Cl adatom on W(110) by RPBE//rev-vdW-DF2 (remark: the same calculation in rev-vdW-DF2 missed its lab check on binding energies) -> Gibbs free energy change on adsorption (harmonic) at 200 °C and 10 Pa -2.66 eV, Gibbs free energy change on adsorption (harmonic) at 300 °C and 10 Pa -2.45 eV, Gibbs free energy change on adsorption (harmonic) at 400 °C and 10 Pa -2.24 eV
EtCpH(ads) on Ir(211), EtCpH: 1-ethylcyclopentadiene by optB88-vdW//rev-vdW-DF2 (remark: the same calculation in rev-vdW-DF2 missed its lab check on binding energies) -> Gibbs free energy change on adsorption (harmonic) at 200 °C and 10 Pa -1.93 eV, Gibbs free energy change on adsorption (harmonic) at 300 °C and 10 Pa -1.63 eV, Gibbs free energy change on adsorption (harmonic) at 400 °C and 10 Pa -1.33 eV
Si2H6 on Si-terminated NiSi2(111) by rev-vdW-DF2 (remark: this method missed its lab check on binding energies) -> Gibbs free energy change on adsorption (harmonic) at 200 °C and 10 Pa 0.73 eV, Gibbs free energy change on adsorption (harmonic) at 300 °C and 10 Pa 0.95 eV, Gibbs free energy change on adsorption (harmonic) at 400 °C and 10 Pa 1.16 eV
Cu(iPr-amd) adsorbed on Al-terminated θ-CuAl2(001), iPr-amd: N,N'-diisopropylacetamidinate by rev-vdW-DF2 (remark: this method missed its lab check on binding energies) -> Gibbs free energy change on adsorption (harmonic) at 200 °C and 10 Pa -2.69 eV, Gibbs free energy change on adsorption (harmonic) at 300 °C and 10 Pa -2.38 eV, Gibbs free energy change on adsorption (harmonic) at 400 °C and 10 Pa -2.06 eV
AlF/Mo(110) by RPBE//rev-vdW-DF2 (remark: the same calculation in rev-vdW-DF2 missed its lab check on binding energies) -> Gibbs free energy change on adsorption (harmonic) at 200 °C and 10 Pa -1.15 eV, Gibbs free energy change on adsorption (harmonic) at 300 °C and 10 Pa -0.93 eV, Gibbs free energy change on adsorption (harmonic) at 400 °C and 10 Pa -0.71 eV
Ti(N(CH3)2)4 adsorbed on Al-terminated Al3Ti(110) by optB88-vdW//rev-vdW-DF2 (remark: the same calculation in rev-vdW-DF2 missed its lab check on binding energies) -> Gibbs free energy change on adsorption (harmonic) at 200 °C and 10 Pa 0.27 eV, Gibbs free energy change on adsorption (harmonic) at 300 °C and 10 Pa 0.66 eV, Gibbs free energy change on adsorption (harmonic) at 400 °C and 10 Pa 1.04 eV
HN(CH3)2 on the Al/Co-terminated (110) surface of CoAl by optB88-vdW//rev-vdW-DF2 (remark: the same calculation in rev-vdW-DF2 missed its lab check on binding energies) -> Gibbs free energy change on adsorption (harmonic) at 200 °C and 10 Pa 0.23 eV, Gibbs free energy change on adsorption (harmonic) at 300 °C and 10 Pa 0.49 eV, Gibbs free energy change on adsorption (harmonic) at 400 °C and 10 Pa 0.75 eV
PH3 adsorbed on Rh(211) by RPBE//rev-vdW-DF2 (remark: the same calculation in rev-vdW-DF2 missed its lab check on binding energies) -> Gibbs free energy change on adsorption (harmonic) at 200 °C and 10 Pa -0.02 eV, Gibbs free energy change on adsorption (harmonic) at 300 °C and 10 Pa 0.20 eV, Gibbs free energy change on adsorption (harmonic) at 400 °C and 10 Pa 0.42 eV
cyclo[C(C(CH2)(CH3))CHCHC(CH3)CHCH]* on Ru(0001) by rev-vdW-DF2 (remark: this method missed its lab check on binding energies) -> Gibbs free energy change on adsorption (harmonic) at 200 °C and 10 Pa -2.48 eV, Gibbs free energy change on adsorption (harmonic) at 300 °C and 10 Pa -2.15 eV, Gibbs free energy change on adsorption (harmonic) at 400 °C and 10 Pa -1.82 eV
Al(CH3)3 on the Al/Sc-terminated (111) surface of Al3Sc by rev-vdW-DF2 (remark: this method missed its lab check on binding energies) -> Gibbs free energy change on adsorption (harmonic) at 200 °C and 10 Pa 0.26 eV, Gibbs free energy change on adsorption (harmonic) at 300 °C and 10 Pa 0.53 eV, Gibbs free energy change on adsorption (harmonic) at 400 °C and 10 Pa 0.80 eV
RuCp2 adsorbed on Al-terminated RuAl(100) by r2SCAN+rVV10//rev-vdW-DF2 (remark: the same calculation in rev-vdW-DF2 missed its lab check on binding energies) -> Gibbs free energy change on adsorption (harmonic) at 200 °C and 10 Pa 0.59 eV, Gibbs free energy change on adsorption (harmonic) at 300 °C and 10 Pa 0.83 eV, Gibbs free energy change on adsorption (harmonic) at 400 °C and 10 Pa 1.06 eV
cyclo[CH2CH2CH2CHCH] adsorbed on Ni/Si-terminated NiSi(010) (axes b < a < c) by RPBE//rev-vdW-DF2 (remark: the same calculation in rev-vdW-DF2 missed its lab check on binding energies) -> Gibbs free energy change on adsorption (harmonic) at 200 °C and 10 Pa 0.57 eV, Gibbs free energy change on adsorption (harmonic) at 300 °C and 10 Pa 0.85 eV, Gibbs free energy change on adsorption (harmonic) at 400 °C and 10 Pa 1.13 eV
[CH3][N]1[SiH]2[N]([CH3])[C]12[CH3] adsorbed on Co(0001) by r2SCAN+rVV10//rev-vdW-DF2 (remark: the same calculation in rev-vdW-DF2 missed its lab check on binding energies; some starts fell apart, so it may be short-lived) -> Gibbs free energy change on adsorption (harmonic) at 200 °C and 10 Pa -2.35 eV, Gibbs free energy change on adsorption (harmonic) at 300 °C and 10 Pa -2.08 eV, Gibbs free energy change on adsorption (harmonic) at 400 °C and 10 Pa -1.81 eV
CH3I adsorbed on Al/Ni-terminated NiAl(110) by r2SCAN+rVV10//rev-vdW-DF2 (remark: the same calculation in rev-vdW-DF2 missed its lab check on binding energies) -> Gibbs free energy change on adsorption (harmonic) at 200 °C and 10 Pa 0.51 eV, Gibbs free energy change on adsorption (harmonic) at 300 °C and 10 Pa 0.72 eV, Gibbs free energy change on adsorption (harmonic) at 400 °C and 10 Pa 0.93 eV
Co(iPr-dad)2 adsorbed on Si-terminated CoSi2(111), iPr-dad: 1,4-diisopropyl-1,4-diazabutadiene by rev-vdW-DF2 (remark: this method missed its lab check on binding energies) -> Gibbs free energy change on adsorption (harmonic) at 200 °C and 10 Pa 0.16 eV, Gibbs free energy change on adsorption (harmonic) at 300 °C and 10 Pa 0.50 eV, Gibbs free energy change on adsorption (harmonic) at 400 °C and 10 Pa 0.82 eV
CH3NH2 adsorbed on Mo/N-terminated β-Mo2N(001) by r2SCAN+rVV10//rev-vdW-DF2 (remark: the same calculation in rev-vdW-DF2 missed its lab check on binding energies) -> Gibbs free energy change on adsorption (harmonic) at 200 °C and 10 Pa -0.29 eV, Gibbs free energy change on adsorption (harmonic) at 300 °C and 10 Pa -0.05 eV, Gibbs free energy change on adsorption (harmonic) at 400 °C and 10 Pa 0.20 eV
MoCl4 on Si-terminated Mo5Si3(110) by optB88-vdW//rev-vdW-DF2 (remark: the same calculation in rev-vdW-DF2 missed its lab check on binding energies; a bond is so stretched that an adsorbate may be little more than its pieces; some starts fell apart, so it may be short-lived) -> Gibbs free energy change on adsorption (harmonic) at 200 °C and 10 Pa -1.99 eV, Gibbs free energy change on adsorption (harmonic) at 300 °C and 10 Pa -1.69 eV, Gibbs free energy change on adsorption (harmonic) at 400 °C and 10 Pa -1.40 eV
P(CH3)3/Cu(111) by optB88-vdW//rev-vdW-DF2 (remark: the same calculation in rev-vdW-DF2 missed its lab check on binding energies) -> Gibbs free energy change on adsorption (harmonic) at 200 °C and 10 Pa -0.26 eV, Gibbs free energy change on adsorption (harmonic) at 300 °C and 10 Pa -0.01 eV, Gibbs free energy change on adsorption (harmonic) at 400 °C and 10 Pa 0.23 eV
Ir(Me-amd)(CO)2 adsorbed on Al/Ir-terminated IrAl(110), Me-amd: N,N'-dimethylacetamidinate by optB88-vdW//rev-vdW-DF2 (remark: the same calculation in rev-vdW-DF2 missed its lab check on binding energies) -> Gibbs free energy change on adsorption (harmonic) at 200 °C and 10 Pa -1.34 eV, Gibbs free energy change on adsorption (harmonic) at 300 °C and 10 Pa -0.99 eV, Gibbs free energy change on adsorption (harmonic) at 400 °C and 10 Pa -0.65 eV
AlH2Cp adsorbed on Al/Rh-terminated RhAl(110) by rev-vdW-DF2 (remark: this method missed its lab check on binding energies; some starts fell apart, so it may be short-lived) -> Gibbs free energy change on adsorption (harmonic) at 200 °C and 10 Pa -1.87 eV, Gibbs free energy change on adsorption (harmonic) at 300 °C and 10 Pa -1.56 eV, Gibbs free energy change on adsorption (harmonic) at 400 °C and 10 Pa -1.26 eV
CH3NH2 on the Co/Si-terminated (100) surface of CoSi by r2SCAN+rVV10//rev-vdW-DF2 (remark: the same calculation in rev-vdW-DF2 missed its lab check on binding energies; the slab's lower magnetic state isn't used) -> Gibbs free energy change on adsorption (harmonic) at 200 °C and 10 Pa -0.32 eV, Gibbs free energy change on adsorption (harmonic) at 300 °C and 10 Pa -0.07 eV, Gibbs free energy change on adsorption (harmonic) at 400 °C and 10 Pa 0.17 eV
CH3/Pt(111) by optB88-vdW//rev-vdW-DF2 (remark: the same calculation in rev-vdW-DF2 missed its lab check on binding energies) -> Gibbs free energy change on adsorption (harmonic) at 200 °C and 10 Pa -1.05 eV, Gibbs free energy change on adsorption (harmonic) at 300 °C and 10 Pa -0.83 eV, Gibbs free energy change on adsorption (harmonic) at 400 °C and 10 Pa -0.60 eV
TiI4 on the Si/Ti-terminated (0001) surface of Ti5Si3 by rev-vdW-DF2 (remark: this method missed its lab check on binding energies; the program warned about an electronic state; some starts fell apart, so it may be short-lived) -> Gibbs free energy change on adsorption (harmonic) at 200 °C and 10 Pa -2.23 eV, Gibbs free energy change on adsorption (harmonic) at 300 °C and 10 Pa -1.95 eV, Gibbs free energy change on adsorption (harmonic) at 400 °C and 10 Pa -1.68 eV
MoBr3(ads) on Si-terminated MoSi2(112), tetragonal phase by RPBE//rev-vdW-DF2 (remark: the same calculation in rev-vdW-DF2 missed its lab check on binding energies) -> Gibbs free energy change on adsorption (harmonic) at 200 °C and 10 Pa -2.19 eV, Gibbs free energy change on adsorption (harmonic) at 300 °C and 10 Pa -1.89 eV, Gibbs free energy change on adsorption (harmonic) at 400 °C and 10 Pa -1.60 eV